Calculated properties

Q: What does HSEsol give for the (100) face of tetragonal SrAc2S2H4 (space group I4/mmm) (4.2 Å thick film)?
A: The conduction band minimum below the vacuum level is 1.7 eV.

Q: What does LDA give for the (100) face of orthorhombic InGaNSb (space group Pmn21) (9.6 Å thick film)?
A: The conduction band minimum below the vacuum level is 4.6 eV.

Task: estimate the WC result for the (11-20) face of rhombohedral Ga5PAs3Sb (space group R3m) (8.1 Å thick film).
Answer: conduction band minimum below the vacuum level 3.9 eV

Q: What does mBEEF give for the (100) face of orthorhombic Mg3ZnO4 (space group Imm2) (5.2 Å thick film)?
A: The conduction band minimum below the vacuum level is 2.7 eV.

Q: What does PBEsol give for the (11-20) face of trigonal NaTl2CrCl6 (space group P-3m1) (13.8 Å thick film)?
A: The conduction band minimum below the vacuum level is 4.4 eV.

Q: What does LDA give for the (010) face of Sr2PbO4-type dicadmium stannate (9.9 Å thick film)?
A: The conduction band minimum below the vacuum level is 5.5 eV.

Q: What does LDA give for the (11-20) surface of Pb3SnS3Se (space group R3m) (10.4 Å film) (remark: doubtful: the cell's symmetry or starting geometry may have kept it from a lower structure)?
A: The conduction band minimum below the vacuum level is 4.0 eV.

Q: What does SOGGA give for the (110) face of tetragonal Fe2HfF8 (space group I-42m) (7.0 Å thick film)?
A: The conduction band minimum below the vacuum level is 5.4 eV.

Q: What does HLE16 give for the (100) face of monoclinic TlAuI6 (space group C2/m) (21.6 Å thick film)?
A: The conduction band minimum below the vacuum level is 6.5 eV.

Q: What does r²SCAN+D3(BJ) give for a nanosheet of rhombohedral platinum(IV) selenide (space group R-3m) (2 layers thick)?
A: The conduction band minimum below the vacuum level is 4.5 eV.

Q: What does HSE06 give for the (11-20) face of hexagonal BiSF (space group P63mc) (8.1 Å thick film)?
A: The conduction band minimum below the vacuum level is 3.3 eV.

Task: estimate the SG4 result for the (11-20) face of trigonal Mg2HgZnTe4 (space group P3m1) (6.7 Å thick film).
Answer: conduction band minimum below the vacuum level 3.5 eV